Simulation summary

At the DFT-HSE06 level, cesium palladium hydride (Cs3PdH3) [P4/mmm, no. 123] shows a calculated least direct gap of 2.00 eV. At the DFT-r2SCAN level, Sc4IrPt6Ga6 intermetallic [Im-3m, no. 229] shows an energy of formation of -1.07 eV/atom. At the DFT-HSE06 level, thallium calcium hafnium fluoride (TlCaHfF7) [Cmcm, no. 63] shows a volume of 16.7 Å³/atom. According to DFT-r2SCAN, NiLi2GeO4 [Imma, no. 74] has a calculated least direct gap of 2.69 eV. At the DFT-r2SCAN level, Cs2Pu2O7 [I4/mmm] shows a volume of 19.1 Å³/atom. According to r²SCAN+rVV10, thallium telluride (Tl2Te) [P-3m1, no. 164] has a calculated least direct gap of 1.04 eV. According to DFT-PBE, SrCaTe2 [Pnma] has a calculated band gap of 1.72 eV. At the HSE06, changed by as much as spin-orbit coupling changes PBE's level, strontium cadmium iodide (SrCd2I6) [P-3m1, no. 164] (gap: HSE06, wavelength: 589, thickness: 500) shows a calculated band gap with spin-orbit coupling of 3.18 eV.